| Formula | Symmetry | System | Functional | Remark | Result | measured |
|---|---|---|---|---|---|---|
| hexagonal ReB$_2$ | - | Mo$_\text{Re}$, 25% Mo | GGA-PBEsol | - | density of states within about 0.4 eV of the Fermi level 0.266 states/eV per atom | - |
| hexagonal In-Bi compound In$_7$Bi | P-6m2, #187 | - | GGA-PBEsol | doubtful: the k-mesh, or the interpolation on it, may be too coarse | density of states within about 0.4 eV of the Fermi level 0.509 states/eV per atom | - |
| hexagonal tantalum tungsten selenide TaWSe$_4$ | P-6m2, #187 | - | DFT-LDA | - | density of states within about 0.4 eV of the Fermi level 0.376 states/eV per atom | - |
| hexagonal strontium platinum gold arsenide Sr$_4$PtAu$_3$As$_4$ | P6$_3$/mmc, #194 | O$_\text{i}^{0}$, 24-atom cell | GGA-PBE | - | density of states within about 0.4 eV of the Fermi level 0.168 states/eV per atom | - |
| rhombohedral Nb$_2$CAl | R-3m, #166 | - | DFT-LDA | - | density of states within about 0.4 eV of the Fermi level 0.545 states/eV per atom | - |
| hexagonal ordered Pd$_2$Ge$_{0.5}$Si$_{0.5}$ | P-6, #174 | Ge$_\text{Si}^{0}$ (site 2 of 2), 36-atom cell | GGA-PBEsol | - | density of states within about 0.4 eV of the Fermi level 0.218 states/eV per atom | - |
| cubic ordered Nb$_3$Al$_{0.5}$Ga$_{0.5}$ | Pm-3, #200 | - | WC | - | density of states within about 0.4 eV of the Fermi level 1.270 states/eV per atom | - |
| rhombohedral hafnium tantalum carbide HfTaC$_2$ | R-3m, #166 | W$_\text{Ta}$, 14.3% W | optB88-vdW | - | density of states within about 0.4 eV of the Fermi level 0.286 states/eV per atom | - |
| trigonal Au-Co-Sn compound Au$_5$CoSn$_6$ | P-3m1, #164 | v$_\text{Au}^{0}$ (site 3 of 3), 36-atom cell | GGA-PBE | - | density of states within about 0.4 eV of the Fermi level 0.458 states/eV per atom | - |
| Li2Mg | Cmcm | (100) surface, 4.9 Å film | GGA-PBE | - | density of states within about 0.4 eV of the Fermi level 0.569 states/eV per atom | - |
| hexagonal palladium bismuth antimonide Pd$_2$BiSb | P-6m2, #187 | Sb$_\text{i}^{0}$, 32-atom cell | GGA-PBE | - | density of states within about 0.4 eV of the Fermi level 0.480 states/eV per atom | - |
| monoclinic ordered W$_{0.5}$Mo$_{0.5}$SeTe | Pm, #6 | - | r²SCAN+rVV10 | - | density of states within about 0.4 eV of the Fermi level 0.241 states/eV per atom | - |
| NbSi2 | P3112 | - | r²SCAN | - | density of states within about 0.4 eV of the Fermi level 0.303 states/eV per atom | - |
| monoclinic ordered HfMo$_{0.5}$W$_{0.5}$O$_5$ | Cm, #8 | Nb$_\text{Hf}$ (site 2 of 2), 1 in 4 | GGA-PBEsol | - | density of states within about 0.4 eV of the Fermi level 0.055 states/eV per atom | - |
| ScRh3B | R-3m | C substituting for B, 1 in 7 | optB88-vdW | - | density of states within about 0.4 eV of the Fermi level 0.508 states/eV per atom | - |
| rhombohedral ordered BiSb$_{0.25}$As$_{0.75}$ | R3m, #160 | - | PW91 | - | density of states within about 0.4 eV of the Fermi level 0.143 states/eV per atom | - |
| hexagonal zirconium vanadium telluride Zr$_6$VTe$_2$ | P-62m, #189 | - | GGA-PBE | - | density of states within about 0.4 eV of the Fermi level 0.897 states/eV per atom | - |
| trigonal InGa$_2$As$_2$Sb | P3m1, #156 | Te$_\text{As}$ (next to 1 Ga and 3 In), 12.5% Te | BLYP | - | density of states within about 0.4 eV of the Fermi level 0.124 states/eV per atom | - |
| RuNiAl2 | P4/mmm | Pd substituting for Ru, 25% Pd | r²SCAN | - | density of states within about 0.4 eV of the Fermi level 0.307 states/eV per atom | - |
| tetragonal Ti-Ru-Ni compound Ti$_4$Ru$_5$Ni | P4/mmm, #123 | - | GGA-PBE | - | density of states within about 0.4 eV of the Fermi level 0.745 states/eV per atom; spin polarisation near the Fermi level -13.42 %; largest spin moment on one atom 0.613 μB | - |
| monoclinic hafnium tantalum titanium silicide Hf$_2$TaTiSi$_8$ | Pm, #6 | - | r²SCAN | - | density of states within about 0.4 eV of the Fermi level 0.316 states/eV per atom | - |
| δ-NbN | - | - | rVV10 | - | density of states within about 0.4 eV of the Fermi level 0.516 states/eV per atom | - |
| trigonal magnesium manganese zinc oxide Mg$_3$MnZn$_2$O$_6$ | P3m1, #156 | Mg$_\text{Zn}^{0}$ (site 2 of 2), 36-atom cell | r²SCAN | not the ground state | density of states within about 0.4 eV of the Fermi level 0.021 states/eV per atom; spin polarisation near the Fermi level 65.10 %; net spin moment of the cell 14.99 μB; largest spin moment on one atom 3.954 μB | - |
| orthorhombic Fe-Pd compound FePd$_3$ | Pmmm, #47 | - | r²SCAN | - | density of states within about 0.4 eV of the Fermi level 0.702 states/eV per atom; spin polarisation near the Fermi level -47.50 %; largest spin moment on one atom 3.485 μB | FePd3 (Cu3Au type, Pm-3m): ordered moment = 2.73 μB (for Fe, 300 K, neutron diffraction and magnetization) |
| NbWTeS$_3$ | - | free-standing 2D crystal | PW91 | doubtful | density of states within about 0.4 eV of the Fermi level 0.509 states/eV per atom | - |
| orthorhombic Mg-Al compound MgAl$_3$ | Cmmm, #65 | Pb$_\text{Al}$ (next to 8 Al and 4 Mg), 1 in 24 | GGA-PBE | - | density of states within about 0.4 eV of the Fermi level 0.350 states/eV per atom | - |
| ScBiFe2O6 | R3 | Ti substituting for Sc, 1 in 4 | vdW-DF-cx | not the ground state | density of states within about 0.4 eV of the Fermi level 0.322 states/eV per atom; spin polarisation near the Fermi level -43.36 %; net spin moment of the cell 38.99 μB; largest spin moment on one atom 3.977 μB | - |
| rhombohedral ordered Hf$_{0.5}$Ti$_{0.5}$C | R-3m, #166 | - | optB88-vdW | - | density of states within about 0.4 eV of the Fermi level 0.157 states/eV per atom | - |
| rhombohedral ordered Hf$_{0.4}$Zr$_{0.6}$N | R-3m, #166 | - | GGA-PBEsol | - | density of states within about 0.4 eV of the Fermi level 0.316 states/eV per atom | - |
| monoclinic Be-Ti compound Be$_{12}$Ti | C2/m, #12 | v$_\text{Be}^{0}$ (12-fold site), 26-atom cell | GGA-PBE | - | density of states within about 0.4 eV of the Fermi level 0.224 states/eV per atom | - |
| monoclinic ordered Si$_{2.5}$Ge$_{0.5}$C$_2$ | Cm, #8 | - | r²SCAN | - | density of states within about 0.4 eV of the Fermi level 0.080 states/eV per atom | - |
| trigonal hafnium telluride HfTe$_2$ | P-3m1, #164 | - | vdW-DF2 | - | density of states within about 0.4 eV of the Fermi level 0.263 states/eV per atom | - |